DFT results

| Crystal | Symmetry | System | Functional | Remark | Heat of formation [eV per atom] |
|---|---|---|---|---|---|
| Ga2B2Sb3P | Fmm2, orthorhombic | - | GGA-PBE | - | 0.18 |
| Ti2WSi3Ge3 | C2, monoclinic | - | PET-OMAD-S (machine-learned potential) | - | -0.45 |
| Li2GaAlO4 | C2221, orthorhombic | - | GGA-PBE | - | -2.36 |
| Sn4S5Se3 | Cm, monoclinic | - | PET-OMAD-S (machine-learned potential) | doubtful: it includes the strain energy of another functional's geometry | -0.39 |
| Sn2CGe | R3m, rhombohedral | - | DFT-LDA | - | 0.67 |
| Ti2CN | R-3m | - | GGA-PBEsol | - | -1.46 |
| HgZnSSe | R3m, rhombohedral | - | DFT-LDA | - | -0.48 |
| PtNiAl2 | Pmn21, orthorhombic | - | SevenNet-l3i5 (machine-learned potential) | - | -0.83 |
| BiSbS3 | R3m | sheet, 1 layer | DFT-LDA | doubtful: it includes the strain energy of another functional's geometry | -0.34 |
| Sc4InAlGa2N8 | P2/m, monoclinic | - | GGA-PBEsol | - | -1.12 |
| HgLiTe | Pnma, orthorhombic | - | GGA-PBEsol | - | -0.45 |
| SnSi2 | Cm, monoclinic | - | DFT-LDA | doubtful: it includes the strain energy of another functional's geometry | 0.12 |